Calculated properties

r2SCAN meta-GGA run on SrIrAl in P4/nmm, No. 129 (remark: metallic, and in good metals electrons carry most of the heat) finished: bulk over shear modulus = 2.01, longitudinal sound speed = 3.52 km/s, transverse sound speed = 1.93 km/s, mean sound speed = 2.15 km/s, Debye temperature = 226 K, minimum lattice thermal conductivity = 0.51 W/(m K)
r2SCAN meta-GGA run on La2Pd4CuGe3 in P-4m2, No. 115 (remark: metallic, and in good metals electrons carry most of the heat) finished: bulk over shear modulus = 4.18, longitudinal sound speed = 4.26 km/s, transverse sound speed = 1.82 km/s, mean sound speed = 2.05 km/s, Debye temperature = 228 K, minimum lattice thermal conductivity = 0.61 W/(m K)